Simulation summary

| Crystal | Symmetry | Theory | Remark | Result | experiment |
|---|---|---|---|---|---|
| orthorhombic TaW3 | Cmcm | r2SCAN | metallic, and in good metals electrons carry most of the heat | κel at 300 K from the Wiedemann–Franz relation 160 W/m·K; ratio of bulk to shear moduli (K/G) 2.25; longitudinal wave speed cL 4.99 km/s; shear-wave speed cs 2.64 km/s; average acoustic velocity 2.95 km/s; Debye temperature θD 346 K; minimum lattice thermal conductivity 0.89 W/m·K | - |
| orthorhombic Ca3Pd | Pnma | r2SCAN | metallic, and in good metals electrons carry most of the heat | κel at 300 K from the Wiedemann–Franz relation 28 W/m·K; ratio of bulk to shear moduli (K/G) 2.08; longitudinal wave speed cL 3.95 km/s; shear-wave speed cs 2.14 km/s; average acoustic velocity 2.39 km/s; Debye temperature θD 225 K; minimum lattice thermal conductivity 0.46 W/m·K | - |
| hexagonal BaCu3Pt2 | P6/mmm | r2SCAN | metallic, and in good metals electrons carry most of the heat | κel at 300 K from the Wiedemann–Franz relation 48 W/m·K; ratio of bulk to shear moduli (K/G) 2.63; longitudinal wave speed cL 3.88 km/s; shear-wave speed cs 1.95 km/s; average acoustic velocity 2.19 km/s; Debye temperature θD 249 K; minimum lattice thermal conductivity 0.63 W/m·K | - |
| rhombohedral Sc2SeSi | R-3m | r2SCAN | metallic, and in good metals electrons carry most of the heat | κel at 300 K from the Wiedemann–Franz relation 33 W/m·K; ratio of bulk to shear moduli (K/G) 1.64; longitudinal wave speed cL 6.03 km/s; shear-wave speed cs 3.50 km/s; average acoustic velocity 3.88 km/s; Debye temperature θD 421 K; minimum lattice thermal conductivity 0.96 W/m·K | - |
| cubic AuGeLi2 | F-43m | r2SCAN | metallic, and in good metals electrons carry most of the heat | κel at 300 K from the Wiedemann–Franz relation 56 W/m·K; ratio of bulk to shear moduli (K/G) 2.07; longitudinal wave speed cL 3.84 km/s; shear-wave speed cs 2.08 km/s; average acoustic velocity 2.33 km/s; Debye temperature θD 282 K; minimum lattice thermal conductivity 0.74 W/m·K | - |
| tetragonal Dy2Ge2In | P4/mbm | r2SCAN | metallic, and in good metals electrons carry most of the heat | κel at 300 K from the Wiedemann–Franz relation 14 W/m·K; ratio of bulk to shear moduli (K/G) 2.09; longitudinal wave speed cL 3.79 km/s; shear-wave speed cs 2.05 km/s; average acoustic velocity 2.29 km/s; Debye temperature θD 241 K; minimum lattice thermal conductivity 0.55 W/m·K | - |
| hexagonal InPdY | P-62m | r2SCAN | metallic, and in good metals electrons carry most of the heat | κel at 300 K from the Wiedemann–Franz relation 14 W/m·K; ratio of bulk to shear moduli (K/G) 3.42; longitudinal wave speed cL 4.08 km/s; shear-wave speed cs 1.87 km/s; average acoustic velocity 2.11 km/s; Debye temperature θD 225 K; minimum lattice thermal conductivity 0.56 W/m·K | - |
| monoclinic C4Ti2V3 | C2/m | r2SCAN | metallic, and in good metals electrons carry most of the heat | κel at 300 K from the Wiedemann–Franz relation 19 W/m·K; ratio of bulk to shear moduli (K/G) 1.48; longitudinal wave speed cL 9.16 km/s; shear-wave speed cs 5.46 km/s; average acoustic velocity 6.04 km/s; Debye temperature θD 827 K; minimum lattice thermal conductivity 2.4 W/m·K | - |
| tetragonal AgCuHf4 | P4/mmm | r2SCAN | metallic, and in good metals electrons carry most of the heat | κel at 300 K from the Wiedemann–Franz relation 18 W/m·K; ratio of bulk to shear moduli (K/G) 2.13; longitudinal wave speed cL 3.97 km/s; shear-wave speed cs 2.14 km/s; average acoustic velocity 2.38 km/s; Debye temperature θD 264 K; minimum lattice thermal conductivity 0.63 W/m·K | - |
| tetragonal Ge2Ni2PtRh | P4mm | r2SCAN | metallic, and in good metals electrons carry most of the heat | κel at 300 K from the Wiedemann–Franz relation 31 W/m·K; ratio of bulk to shear moduli (K/G) 3.42; longitudinal wave speed cL 4.97 km/s; shear-wave speed cs 2.28 km/s; average acoustic velocity 2.57 km/s; Debye temperature θD 323 K; minimum lattice thermal conductivity 0.95 W/m·K | - |
| cubic InNi2Sc | Fm-3m | r2SCAN | metallic, and in good metals electrons carry most of the heat | κel at 300 K from the Wiedemann–Franz relation 51 W/m·K; ratio of bulk to shear moduli (K/G) 2.24; longitudinal wave speed cL 5.27 km/s; shear-wave speed cs 2.79 km/s; average acoustic velocity 3.12 km/s; Debye temperature θD 376 K; minimum lattice thermal conductivity 0.99 W/m·K | - |
| tetragonal P5Rh6Sr2 | I4/mmm | r2SCAN | metallic, and in good metals electrons carry most of the heat | κel at 300 K from the Wiedemann–Franz relation 22 W/m·K; ratio of bulk to shear moduli (K/G) 2.13; longitudinal wave speed cL 5.04 km/s; shear-wave speed cs 2.71 km/s; average acoustic velocity 3.02 km/s; Debye temperature θD 347 K; minimum lattice thermal conductivity 0.87 W/m·K | - |
| alpha-ThSi2-type lanthanum digermanide | - | r2SCAN | metallic, and in good metals electrons carry most of the heat | electronic thermal conductivity at 300 K from the Wiedemann–Franz law (PBEsol) 20 W/m·K; ratio of bulk to shear moduli (K/G) 4.10; longitudinal wave speed cL 3.76 km/s; shear-wave speed cs 1.61 km/s; average acoustic velocity 1.82 km/s; Debye temperature θD 188 K; minimum lattice thermal conductivity 0.47 W/m·K | - |
| tetragonal As2LaRu2 | I4/mmm | r2SCAN | metallic, and in good metals electrons carry most of the heat | κel at 300 K from the Wiedemann–Franz relation 8.5 W/m·K; ratio of bulk to shear moduli (K/G) 1.96; longitudinal wave speed cL 4.65 km/s; shear-wave speed cs 2.56 km/s; average acoustic velocity 2.86 km/s; Debye temperature θD 318 K; minimum lattice thermal conductivity 0.76 W/m·K | - |
| tetragonal Cu2Sc | I4/mmm | r2SCAN | metallic, and in good metals electrons carry most of the heat | κel at 300 K from the Wiedemann–Franz relation 58 W/m·K; ratio of bulk to shear moduli (K/G) 2.44; longitudinal wave speed cL 5.21 km/s; shear-wave speed cs 2.68 km/s; average acoustic velocity 3.00 km/s; Debye temperature θD 364 K; minimum lattice thermal conductivity 0.97 W/m·K | - |
| trigonal Pd2Pt | P-3m1 | r2SCAN | metallic, and in good metals electrons carry most of the heat | κel at 300 K from the Wiedemann–Franz relation 70 W/m·K; ratio of bulk to shear moduli (K/G) 3.52; longitudinal wave speed cL 4.38 km/s; shear-wave speed cs 1.99 km/s; average acoustic velocity 2.24 km/s; Debye temperature θD 270 K; minimum lattice thermal conductivity 0.76 W/m·K | - |
| tetragonal CaGe3Ir | I4mm | r2SCAN | metallic, and in good metals electrons carry most of the heat | κel at 300 K from the Wiedemann–Franz relation 23 W/m·K; ratio of bulk to shear moduli (K/G) 2.59; longitudinal wave speed cL 4.41 km/s; shear-wave speed cs 2.23 km/s; average acoustic velocity 2.50 km/s; Debye temperature θD 276 K; minimum lattice thermal conductivity 0.68 W/m·K | - |
| hexagonal AlAsC2Ti4 | P-6m2 | r2SCAN | metallic, and in good metals electrons carry most of the heat | κel at 300 K from the Wiedemann–Franz relation 22 W/m·K; ratio of bulk to shear moduli (K/G) 1.72; longitudinal wave speed cL 7.59 km/s; shear-wave speed cs 4.34 km/s; average acoustic velocity 4.82 km/s; Debye temperature θD 601 K; minimum lattice thermal conductivity 1.6 W/m·K | - |
| GdIr3B2 | P6/mmm | r2SCAN | metallic, and in good metals electrons carry most of the heat | electronic thermal conductivity at 300 K from the Wiedemann–Franz law (PBEsol) 17 W/m·K; ratio of bulk to shear moduli (K/G) 1.84; longitudinal wave speed cL 5.39 km/s; shear-wave speed cs 3.02 km/s; average acoustic velocity 3.36 km/s; Debye temperature θD 422 K; minimum lattice thermal conductivity 1.1 W/m·K | - |
| monoclinic AlIn3Sr2 | Cm | r2SCAN | metallic, and in good metals electrons carry most of the heat | κel at 300 K from the Wiedemann–Franz relation 18 W/m·K; ratio of bulk to shear moduli (K/G) 1.55; longitudinal wave speed cL 3.82 km/s; shear-wave speed cs 2.25 km/s; average acoustic velocity 2.50 km/s; Debye temperature θD 243 K; minimum lattice thermal conductivity 0.50 W/m·K | - |
| tetragonal CuPt6Sc | P4/mmm | r2SCAN | metallic, and in good metals electrons carry most of the heat | κel at 300 K from the Wiedemann–Franz relation 44 W/m·K; ratio of bulk to shear moduli (K/G) 2.68; longitudinal wave speed cL 4.42 km/s; shear-wave speed cs 2.20 km/s; average acoustic velocity 2.47 km/s; Debye temperature θD 298 K; minimum lattice thermal conductivity 0.80 W/m·K | - |
| Pd8In2S | P4/mmm | r2SCAN | metallic, and in good metals electrons carry most of the heat | κel at 300 K from the Wiedemann–Franz relation 27 W/m·K; ratio of bulk to shear moduli (K/G) 3.21; longitudinal wave speed cL 4.59 km/s; shear-wave speed cs 2.15 km/s; average acoustic velocity 2.43 km/s; Debye temperature θD 288 K; minimum lattice thermal conductivity 0.79 W/m·K | - |
| orthorhombic Ca2Cu2Si3 | Cmcm | r2SCAN | metallic, and in good metals electrons carry most of the heat | κel at 300 K from the Wiedemann–Franz relation 27 W/m·K; ratio of bulk to shear moduli (K/G) 1.42; longitudinal wave speed cL 6.43 km/s; shear-wave speed cs 3.87 km/s; average acoustic velocity 4.28 km/s; Debye temperature θD 488 K; minimum lattice thermal conductivity 1.2 W/m·K | - |
| tetragonal LaNPdSi | P4/nmm | r2SCAN | metallic, and in good metals electrons carry most of the heat | κel at 300 K from the Wiedemann–Franz relation 22 W/m·K; ratio of bulk to shear moduli (K/G) 2.29; longitudinal wave speed cL 5.57 km/s; shear-wave speed cs 2.93 km/s; average acoustic velocity 3.27 km/s; Debye temperature θD 381 K; minimum lattice thermal conductivity 0.97 W/m·K | - |
| cubic InNb6Ta | Pm-3 | r2SCAN | metallic, and in good metals electrons carry most of the heat | κel at 300 K from the Wiedemann–Franz relation 12 W/m·K; ratio of bulk to shear moduli (K/G) 2.48; longitudinal wave speed cL 5.28 km/s; shear-wave speed cs 2.70 km/s; average acoustic velocity 3.03 km/s; Debye temperature θD 341 K; minimum lattice thermal conductivity 0.85 W/m·K | - |
| tetragonal GePrRu | P4/nmm | r2SCAN | metallic, and in good metals electrons carry most of the heat | κel at 300 K from the Wiedemann–Franz relation 12 W/m·K; ratio of bulk to shear moduli (K/G) 1.92; longitudinal wave speed cL 4.18 km/s; shear-wave speed cs 2.32 km/s; average acoustic velocity 2.58 km/s; Debye temperature θD 276 K; minimum lattice thermal conductivity 0.63 W/m·K | - |
| hexagonal Cu2Ti | P6/mmm | r2SCAN | metallic, and in good metals electrons carry most of the heat | κel at 300 K from the Wiedemann–Franz relation 33 W/m·K; ratio of bulk to shear moduli (K/G) 2.33; longitudinal wave speed cL 5.63 km/s; shear-wave speed cs 2.94 km/s; average acoustic velocity 3.29 km/s; Debye temperature θD 417 K; minimum lattice thermal conductivity 1.2 W/m·K | - |
| Ti2Rh | I4/mmm | r2SCAN | metallic, and in good metals electrons carry most of the heat | κel at 300 K from the Wiedemann–Franz relation 75 W/m·K; ratio of bulk to shear moduli (K/G) 1.92; longitudinal wave speed cL 6.39 km/s; shear-wave speed cs 3.54 km/s; average acoustic velocity 3.95 km/s; Debye temperature θD 474 K; minimum lattice thermal conductivity 1.2 W/m·K | Ti2Rh (phase not stated): Debye temperature = 478 K (calorimetric) |
| rhombohedral AlCHf2 | R-3m | r2SCAN | metallic, and in good metals electrons carry most of the heat | κel at 300 K from the Wiedemann–Franz relation 42 W/m·K; ratio of bulk to shear moduli (K/G) 1.39; longitudinal wave speed cL 5.25 km/s; shear-wave speed cs 3.18 km/s; average acoustic velocity 3.52 km/s; Debye temperature θD 411 K; minimum lattice thermal conductivity 1.0 W/m·K | - |
| orthorhombic CaGe2Ni | Cmcm | r2SCAN | metallic, and in good metals electrons carry most of the heat | κel at 300 K from the Wiedemann–Franz relation 33 W/m·K; ratio of bulk to shear moduli (K/G) 2.01; longitudinal wave speed cL 5.05 km/s; shear-wave speed cs 2.76 km/s; average acoustic velocity 3.08 km/s; Debye temperature θD 348 K; minimum lattice thermal conductivity 0.85 W/m·K | - |
| hexagonal C2STi4Zn | P-6m2 | r2SCAN | metallic, and in good metals electrons carry most of the heat | electronic thermal conductivity at 300 K from the Wiedemann–Franz law (PBEsol) 21 W/m·K; ratio of bulk to shear moduli (K/G) 1.62; longitudinal wave speed cL 7.43 km/s; shear-wave speed cs 4.32 km/s; average acoustic velocity 4.80 km/s; Debye temperature θD 605 K; minimum lattice thermal conductivity 1.6 W/m·K | - |
| tetragonal Ir2RhTa | P4/mmm | r2SCAN | metallic, and in good metals electrons carry most of the heat | κel at 300 K from the Wiedemann–Franz relation 88 W/m·K; ratio of bulk to shear moduli (K/G) 1.60; longitudinal wave speed cL 5.66 km/s; shear-wave speed cs 3.31 km/s; average acoustic velocity 3.67 km/s; Debye temperature θD 446 K; minimum lattice thermal conductivity 1.1 W/m·K | - |